DFT results

Within rev-vdW-DF2, SiH3Cl* scission to SiH2Cl* + H* over Ni-terminated δ-phase Ni2Si (100) (lattice axes b < a < c) carrying 5.7 preadsorbed CO per nm² (surface cell area 1.05 nm²) (remark: this method missed its lab check on clean surfaces' barriers; the layer rearranges into a higher form than its reference, and a lower one may exist; it may split as it lands) is found to have a forward activation barrier from the adsorbed reactant of 0.04 eV. the reaction Al(dmap)* → Al* + dmap* on Al/Cu-terminated η2-CuAl(001) (axes b < c < a) (dmap: 1-dimethylamino-2-propoxide) was studied in RPBE//rev-vdW-DF2 (remark: DFT didn't follow the whole path), where its forward activation barrier from the adsorbed reactant equals 1.23 eV. the reaction cyclo[C(CH3)CH2CH2CHCH]* → MeCpH* + H* on Si-terminated HfSi(210) (axes b < c < a) (MeCpH: 1-methylcyclopentadiene) was studied in RPBE//rev-vdW-DF2, where its forward activation barrier from the adsorbed reactant equals 0.69 eV. Within optB88-vdW//rev-vdW-DF2, CH3F* dissociation to CH3* + F* at the (111) surface of platinum (remark: the same calculation in rev-vdW-DF2 missed its lab check) is found to have a forward activation barrier from the adsorbed reactant of 1.75 eV and an energy of the activated complex relative to the reactant in the gas phase of 1.47 eV.